{"formula": "In₄Al₂As₃Sb₃", "sg": "P3m1, trigonal", "xc": "MACE-MPA-0 (machine-learned potential)", "elastic constant C44 [GPa]": 17.44, "Poisson's ratio (Hill average)": 0.313, "Vickers hardness (empirical estimate) [GPa]": 3.075, "longitudinal speed of sound in a polycrystal [km/s]": 3.885, "transverse speed of sound in a polycrystal [km/s]": 2.027, "elastic Debye temperature [K]": 215.4}
{"formula": "Cd2Hg2ZnTe5", "sg": "Cm", "xc": "hybrid DFT (HSE06)", "calculated band gap [eV]": 0.89}